Computed values

Formula	Symmetry	Functional	Result
Ca3Au4Al7	C2/m	r2SCAN	elastic stiffness C11 152 GPa; elastic stiffness C12 52.3 GPa; elastic stiffness C13 46.6 GPa; elastic stiffness C22 159 GPa; elastic stiffness C23 68.5 GPa; elastic stiffness C33 128 GPa
CaMn4Se8	R-3m	r2SCAN	calculated band gap in the semiconducting spin channel 1.03 eV
C20H18N4O12S2	P-1	r²SCAN+rVV10	C 2p electron count per atom (filled states) 2.6; mean energy of the filled carbon 2p states measured from the valence band edge -5.35 eV; H 1s electron count per atom (filled states) 0.6; mean energy of the filled hydrogen 1s states measured from the valence band edge -7.26 eV; O 2p electron count per atom (filled states) 4.8; mean energy of the filled oxygen 2p states measured from the valence band edge -3.92 eV
Sr2Bi3	Immm	r²SCAN+rVV10	absorptive part of the interband relative permittivity at 0.5 eV 2.8; absorptive part of the interband relative permittivity at 0.75 eV 4.9; absorptive part of the interband relative permittivity at 1 eV 7.7; absorptive part of the interband relative permittivity at 1.25 eV 9.2; absorptive part of the interband relative permittivity at 1.5 eV 10; absorptive part of the interband relative permittivity at 2 eV 15